Computed values

YScSe2O6F2 (Pm), (010) plane strained biaxially by +1.6% / DFT-r2SCAN (remark: doubtful) / CBM effective mass: 2.11 m0
CsAgC2 (P42/mmc) / DFT-PBEsol / CBM effective mass: 0.43 m0
Sr2SeI2 (P-3m1) / r2SCAN+rVV10 / CBM effective mass: 0.55 m0
Cd2GeSiP4 (I-4) / SCAN+rVV10 / CBM effective mass: 0.25 m0
BaCdBiF (P4/nmm) / DFT-r2SCAN / CBM effective mass: 0.18 m0
NaLiB2C2 (P-6m2), +3% uniaxial strain along [0001] / DFT-PBEsol / CBM effective mass: 1.01 m0
Mg2Ge2As3P (C2) / DFT-r2SCAN / CBM effective mass: 0.13 m0
Li2MgCl4 (Cmmm), lattice parameters set to Li2MgBr4 values / DFT-PBEsol / CBM effective mass: 0.43 m0
calcium thioaluminate (I422) / HSEsol / CBM effective mass: 0.45 m0
MgAlGaHfO6 (R3) / DFT-PBEsol / CBM effective mass: 0.40 m0
PbAg2C2O6 (P-3), on the lattice of CaAg2C2O6 / r2SCAN+rVV10 / CBM effective mass: 1.25 m0
Ga2BPAs2 (Imm2), +1% biaxial strain in the (001) plane / vdW-DF-cx / CBM effective mass: 0.31 m0
vacancy-ordered double perovskite Rb2SeBr6, at 2 GPa / DFT-PBEsol / CBM effective mass: 0.26 m0
Al3N2As (Cmc21), (001) in-plane biaxial strain of +2.25%, no out-of-plane cell relaxation / TM / CBM effective mass: 0.34 m0
potassium antimony hexafluoride (Fm-3m), +0.5% uniaxial deformation along [001] / DFT-PBEsol / CBM effective mass: 1.11 m0
CsMg3CdBi3 (Pmm2) / r2SCAN+D3(BJ) / CBM effective mass: 0.11 m0
C2H8N4O3 (P21/c), at 0.5 GPa / r2SCAN+D3(BJ) / CBM effective mass: 2.90 m0
LiSr2AgO4 (P4/mmm) / DFT-r2SCAN / CBM effective mass: 1.09 m0
Ag2Bi2ZrO4Se2 (I4/mmm), (001) plane strained biaxially by +0.75% / DFT-r2SCAN / CBM effective mass: 0.24 m0
GeH3Cl (Cmc21) / r2SCAN+D3(BJ) / CBM effective mass: 0.56 m0
K2HgCl4 (C2/m) / DFT-PBEsol / CBM effective mass: 0.45 m0
GeGaPSe (P3m1) / r2SCAN+D3(BJ) / CBM effective mass: 0.26 m0
anticotunnite dilithium oxide, at 8 GPa / MVS / CBM effective mass: 1.04 m0
BaYSe2F (P4/mmm) / DFT-r2SCAN / CBM effective mass: 0.35 m0
CdI3 (C2), (100) plane strained biaxially by +0.8% / DFT-r2SCAN (remark: doubtful) / CBM effective mass: 1.27 m0
C30H12O4 (P-1), at 4 GPa / r2SCAN+D3(BJ) / CBM effective mass: 2.10 m0
LiH4PCO3 (P21/c), uniaxial ε_[010] = +2.4%, ε⊥ = 0 / rVV10 / CBM effective mass: 0.60 m0
Ba3Ti2O7 (Imm2) / r2SCAN-L / CBM effective mass: 0.96 m0
Bi2SnGeSb2Te8 (Pm) / vdW-DF2 / CBM effective mass: 0.11 m0
MgCdSn2O6 (R3) / DFT-HSE06 / CBM effective mass: 0.27 m0
LiCdSeH (R-3m), lattice parameters set to LiZnSeH values / DFT-PBEsol / CBM effective mass: 0.38 m0
Ba2GaO3Br (P4/nmm), lattice parameters set to Ba2InO3Br values / MS1 / CBM effective mass: 0.34 m0